Computed values

Q: What does r²SCAN+rVV10 give for Cl2 adsorbed at aminated monoclinic HfO2(001) (bridging NH2: 3.8 nm⁻², bridging OH: 3.8 nm⁻²) (coverage 0.95 per nm², intact) (remark: the surface is metastable, as it has a lower form; at best metastable, as a reacted form is lower in r2SCAN+rVV10; a bond of the surface opens)?
A: The slab deformation energy is 0.90 eV, the adsorbate distortion energy is 0.66 eV, the interaction energy of the deformed adsorbate and surface is -2.20 eV, the E_ads,nl (nonlocal dispersion part of the adsorption energy) is -0.24 eV, the change in zero-point vibrational energy on adsorption is 0.03 eV and the highest harmonic vibrational frequency of the adsorbate is 293 cm⁻¹.

Task: estimate the r²SCAN+rVV10 result for AlMe2(OiPr) adsorbed on Ge(100)-(2×1), with one OH and one H on each dimer, and every OH on the same side of the row (coverage 0.78 per nm², intact).
Answer: slab deformation energy 0.23 eV, adsorbate distortion energy 0.46 eV, interaction energy of the deformed adsorbate and surface -2.62 eV and E_ads,nl (nonlocal dispersion part of the adsorption energy) -0.47 eV

Task: estimate the r²SCAN+rVV10 result for Mo(CO)6 adsorbed on 4H-SiC(0001) with monolayer H termination of the top Si atoms (coverage 1.02 per nm², intact).
Answer: slab deformation energy 0.00 eV, adsorbate distortion energy 0.00 eV, interaction energy of the deformed adsorbate and surface -0.28 eV and E_ads,nl (nonlocal dispersion part of the adsorption energy) -0.27 eV

Q: What does r²SCAN+rVV10 give for pyridine adsorbed on AlN(10-10), with one OH on each top Al and one H on each top N (coverage 1.08 per nm², intact) (remark: the surface is metastable, as it has a lower form)?
A: The slab deformation energy is 0.17 eV, the adsorbate distortion energy is 0.01 eV, the interaction energy of the deformed adsorbate and surface is -0.78 eV and the E_ads,nl (nonlocal dispersion part of the adsorption energy) is -0.27 eV.

Task: estimate the r²SCAN+rVV10 result for acetic acid adsorbed on fluorinated bixbyite In2O3(111), with 10.1 F per nm² (coverage 0.56 per nm², intact) (remark: one of several forms of this termination).
Answer: slab deformation energy 0.44 eV, adsorbate distortion energy 0.24 eV, interaction energy of the deformed adsorbate and surface -2.32 eV and E_ads,nl (nonlocal dispersion part of the adsorption energy) -0.27 eV

Q: What does r²SCAN+rVV10 give for MeOH adsorbed on TiN(111), with a full layer of F in the places of the next N (coverage 1.08 per nm², intact) (remark: an idealized termination)?
A: The slab deformation energy is 0.03 eV, the adsorbate distortion energy is 0.00 eV, the interaction energy of the deformed adsorbate and surface is -0.27 eV, the E_ads,nl (nonlocal dispersion part of the adsorption energy) is -0.16 eV, the change in zero-point vibrational energy on adsorption is 0.03 eV and the highest harmonic vibrational frequency of the adsorbate is 3817 cm⁻¹.

Q: What does r²SCAN+rVV10 give for W(CO)6 on bare hex-La2O3(0001) (coverage 0.83 per nm², intact)?
A: The slab deformation energy is 1.36 eV, the adsorbate distortion energy is 2.00 eV, the interaction energy of the deformed adsorbate and surface is -4.54 eV and the E_ads,nl (nonlocal dispersion part of the adsorption energy) is -0.64 eV.

Q: What does r²SCAN+rVV10 give for N adatom on clean NiO(100) (coverage 0.73 per nm²) (remark: no Hubbard U; a bond of the surface opens)?
A: The slab deformation energy is 2.29 eV, the interaction energy of the deformed adsorbate and surface is -4.77 eV, the E_ads,nl (nonlocal dispersion part of the adsorption energy) is -0.13 eV, the change in zero-point vibrational energy on adsorption is 0.12 eV and the highest harmonic vibrational frequency of the adsorbate is 1133 cm⁻¹.